Calculated properties

* orthorhombic GaIn2PAs2 in Imm2, orthorhombic: GGA-PBEsol (remark: without LO-TO splitting) maximum zone-center phonon frequency (no LO-TO splitting) 315 1/cm
* cubic InZnNiLu in F-43m, cubic: GGA-PBEsol (remark: without LO-TO splitting) maximum zone-center phonon frequency (no LO-TO splitting) 174 1/cm
* InAlO3 in C2/m: GGA-PBEsol (remark: without LO-TO splitting) maximum zone-center phonon frequency (no LO-TO splitting) 780 1/cm
* Sb4SeTe5 in P2/m: PBE+D3(BJ) (remark: without LO-TO splitting) maximum zone-center phonon frequency (no LO-TO splitting) 174 1/cm